Calculated properties

compound, symmetry, functional, V/N [Å³/atom]
CsFe2F7, Pmc21, r²SCAN+U, 15.5
NbTlSe₃, "Cmc2₁, No. 36", r2SCAN, 27.8